crystal & space group & theory & result \\
\hline
rhombohedral Ca₄CdSe₅ & R3̄m, no. 166 & r2SCAN+rVV10 & average QTAIM charge of Ca 1.50 e; average QTAIM charge of Cd 0.93 e; average QTAIM charge of Se -1.38 e \\
triclinic La₅C₂I₉ & P1̄, no. 2 & r2SCAN+rVV10 & average QTAIM charge of La 1.77 e; average QTAIM charge of C -1.33 e; average QTAIM charge of I -0.68 e \\
orthorhombic NiRuZnGa & Pmmm, no. 47 & r²SCAN & average QTAIM charge of Ni -0.20 e; average QTAIM charge of Ru -0.56 e; average QTAIM charge of Zn 0.34 e; average QTAIM charge of Ga 0.43 e \\
cubic Rh₂HfGa & Fm3̄m, no. 225 & r²SCAN & average QTAIM charge of Rh -1.02 e; average QTAIM charge of Hf 1.73 e; average QTAIM charge of Ga 0.31 e \\
TlAgHfS3 & P21/m & r²SCAN & average QTAIM charge of Tl 0.67 e; average QTAIM charge of Ag 0.30 e; average QTAIM charge of Hf 2.23 e; average QTAIM charge of S -1.07 e \\
tetragonal CrFe₂Ni & I4/mmm, no. 139 & r²SCAN & average QTAIM charge of Cr 0.62 e; average QTAIM charge of Fe -0.01 e; average QTAIM charge of Ni -0.61 e \\
Co(H2PO2)Cl·H2O & Pbca & r2SCAN+U+rVV10 & average QTAIM charge of Co 1.42 e; average QTAIM charge of H 0.04 e; average QTAIM charge of P 3.41 e; average QTAIM charge of O -1.43 e; average QTAIM charge of Cl -0.71 e \\
LuCuAs2 & P4/nmm & r²SCAN & average QTAIM charge of Lu 1.73 e; average QTAIM charge of Cu 0.11 e; average QTAIM charge of As -0.92 e \\
orthorhombic RbSrZnF₆ & Imma, no. 74 & r²SCAN & average QTAIM charge of Rb 0.93 e; average QTAIM charge of Sr 1.73 e; average QTAIM charge of Zn 1.72 e; average QTAIM charge of F -0.73 e \\
hexagonal NaSm₃SiS₇ & P6₃, no. 173 & r²SCAN & average QTAIM charge of Na 0.82 e; average QTAIM charge of Sm 1.98 e; average QTAIM charge of Si 2.71 e; average QTAIM charge of S -1.35 e \\
monoclinic K₃CuZn₂F₉ & C2/m, no. 12 & r2SCAN+U & average QTAIM charge of K 0.90 e; average QTAIM charge of Cu 1.45 e; average QTAIM charge of Zn 1.52 e; average QTAIM charge of F -0.80 e \\
rhombohedral Y₄Se₃ & R3̄m, no. 166 & r2SCAN+rVV10 & average QTAIM charge of Y 1.27 e; average QTAIM charge of Se -1.70 e \\